According to DFT (r2SCAN), ScInAlN3 (P3m1) (-0.75% uniaxial strain along [1-100]) has a total energy per atom referenced to zero strain of 0.721 meV atom⁻¹ and a uniaxial stress (+ tensile, − compressive) of -2.612 GPa.
According to DFT (r2SCAN), AlGaN2 (R3m) (+0.8% biaxial strain parallel to (0001)) has a total energy per atom referenced to zero strain of 2.108 meV atom⁻¹ and an average in-plane stress (tensile positive) of 3.822 GPa.
According to PET-OMAD-S+D3(BJ) (machine-learned potential), hexagonal dilithium peroxide (uniaxially strained by -0.5% along [11-20]) has a total energy per atom referenced to zero strain of 0.103 meV atom⁻¹ and a uniaxial stress (+ tensile, − compressive) of -0.856 GPa.
According to MACE-MPA-0 (machine-learned potential), La2PdZnAs2O2 (P-4m2) (+2.4% (110) biaxial strain, out-of-plane dimension fixed) has a total energy per atom referenced to zero strain of 11.61 meV atom⁻¹ and an average in-plane stress (tensile positive) of 3.932 GPa.
At the GAM level, RbScGeCl6 (P312) (-0.75% biaxial strain parallel to (10-10)) shows a total energy per atom referenced to zero strain of 0.420 meV atom⁻¹ and an average in-plane stress (tensile positive) of -0.136 GPa.
According to GFN1-xTB (tight binding), RuO2 (ruthenia) (P42/mnm) (sheared by +5.4% between the [110] and [001] axes) has a total energy per atom referenced to zero strain of 7.178 meV atom⁻¹ and a τ of 4.005 GPa.
According to hybrid DFT (HSE06), Cd2Sn2As2BiSb (C2) (+2.4% uniaxial strain along [100]) has a total energy per atom referenced to zero strain of 2.863 meV atom⁻¹ and a uniaxial stress (+ tensile, − compressive) of 1.185 GPa.
According to DFT (PBEsol), MoN2 (P-6m2) (+0.75% biaxial strain in the (0001) plane) has a total energy per atom referenced to zero strain of 2.065 meV atom⁻¹ and an average in-plane stress (tensile positive) of 4.827 GPa.
At the LAK level, MgAlIn2 (I-4m2) (-1.5% biaxial strain parallel to (001)) (remark: doubtful) shows a total energy per atom referenced to zero strain of 2.490 meV atom⁻¹.
According to DFT (r2SCAN), InGaAl2N4 (R-3m) (-3% axial strain along [0001] at fixed cross-section) has a total energy per atom referenced to zero strain of 16.21 meV atom⁻¹ and a uniaxial stress (+ tensile, − compressive) of -17.81 GPa.
At the PET-OMat-S (machine-learned potential) level, Y8Si5C (I-4) (+2.4% (001) biaxial strain, out-of-plane dimension fixed) shows a total energy per atom referenced to zero strain of 13.52 meV atom⁻¹ and an average in-plane stress (tensile positive) of 3.651 GPa.
At the rVV10 level, CdI2-type germanium(II) iodide (+1.5% biaxial strain parallel to (0001)) shows a total energy per atom referenced to zero strain of 2.173 meV atom⁻¹ and an average in-plane stress (tensile positive) of 0.624 GPa.
According to MEAM (force field), L12 PtNi3 (Pm-3m) (+0.5% biaxial strain in the (001) plane) has a total energy per atom referenced to zero strain of 0.476 meV atom⁻¹ and an average in-plane stress (tensile positive) of 1.268 GPa.
At the r²SCAN+rVV10 level, 2H delafossite YCuO2 (+0.5% biaxial strain parallel to (0001)) shows a total energy per atom referenced to zero strain of 0.473 meV atom⁻¹ and an average in-plane stress (tensile positive) of 0.994 GPa.
According to PET-OMAD-S (machine-learned potential), NaAg3ZrSe4 (P-43m) (-1% biaxial strain parallel to (111)) has a total energy per atom referenced to zero strain of 0.411 meV atom⁻¹ and an average in-plane stress (tensile positive) of -0.267 GPa.
According to optB88-vdW, InS (Pnnm) (+1% biaxial strain in the (100) plane, other dimensions held) has a total energy per atom referenced to zero strain of 1.703 meV atom⁻¹ and an average in-plane stress (tensile positive) of 1.054 GPa.